{"formula": "the sublimation 2 Cu(OAc)(s) → Cu2C4H6O4(g)", "case": "chain structure, space group P21/m, 4 formula units per primitive cell", "xc": "rev-vdW-DF2", "remark": "this method missed its lab check on differences between like compounds; a free molecule has an imaginary mode; this functional's sublimation energies depend on the pseudopotentials", "static sublimation energy (no vibrations) [kJ/mol]": 128.6, "sublimation enthalpy at 298 K [kJ/mol]": 122.8}